## lithium europium nitride LiEu3N2 (space group P-6m2, #187)
r2SCAN results
magnetization M: 3.4 Bohr magnetons per atom

## pseudobrookite TiGa2O5
r2SCAN results
magnetization M: 0.0 Bohr magnetons per atom

## potassium lithium magnesium chloride KLiMgCl4 (space group I-4, #82)
r2SCAN+rVV10 results
magnetization M: 0.0 Bohr magnetons per atom

## beryllium telluride BeTe (space group P6_3mc, #186)
r2SCAN results
magnetization M: 0.0 Bohr magnetons per atom

## nickel tantalum telluride NiTa3Te4 (space group C2/m, #12)
r2SCAN+rVV10 results
magnetization M: 0.0 Bohr magnetons per atom

## sodium nickel tin oxide Na2NiSnO4 (space group P2/m, #10)
r2SCAN results
magnetization M: 0.0 Bohr magnetons per atom

## strontium neodymium iron oxide SrNdFeO4 (space group Cmcm, #63)
r2SCAN+U results
remark: 4f moments left out
magnetization M: 0.0 Bohr magnetons per atom

## strontium cadmium uranium oxide Sr2CdUO6 (space group P2_1/c, #14)
HSE06 results
magnetization M: 0.0 Bohr magnetons per atom

## lead magnesium fluoride PbMg2F6 (space group P4/mmm, #123)
HSE06 results
magnetization M: 0.0 Bohr magnetons per atom

## calcium gold gallium germanide Ca2Au3Ga3Ge2 (space group P-4m2, #115)
r2SCAN results
magnetization M: 0.0 Bohr magnetons per atom

## lead tin arsenide PbSnAs2 (space group P3m1, #156)
r2SCAN results
magnetization M: 0.0 Bohr magnetons per atom

## spinel MgRh2O4 (space group Fd-3m)
r2SCAN results
magnetization M: 0.0 Bohr magnetons per atom